Calculations on a Sr substitutional on Zr paired with a F substitutional on O in monoclinic ZrO2 (charge 0, spin 1/2, on the O site with 3 Zr at a mean 2.09 Å, about C1 symmetry, nucleus: Zr with 7 O at 2.05 to 2.25 Å, 3.12 Å from the atom with the most spin) with r2SCAN on HSE06 geometries (remark: this charge is never the stable one) yield an e²qQ/h (⁹¹Zr) of -22.5 MHz and a site spin magnetisation (Voronoi-cell integration) of -0.004 electrons.